First-principles data

crystal  symmetry  theory  electron mass (along c) [m_e]  electron mass (along b) [m_e]  electron mass (along a) [m_e]
BeSeO3·H2O  P212121  DFT-r2SCAN  1.3  3.0  12